Calculated properties

Calculations on trigonal Rh<sub>3</sub>As<sub>2</sub> (P-3m1) with r2SCAN (remark: without LO-TO splitting) yield a highest phonon wavenumber at q = 0 (without LO–TO splitting) of 245 cm-1.